formula & system & method & remark & quadrupole coupling C_Q of ¹⁷O [MHz] \\
\hline
amorphous InGaZnO4 of low density (4.75 g/cm³) & O atom (bonded to 2 In and 1 Zn at 1.82 to 2.12 Å), defect-free, quenched sample 7 & LAK on r2SCAN geometries & such values missed their lab check; a learned potential made the glass; the sign means little, as η is near 1 & -2.63 \\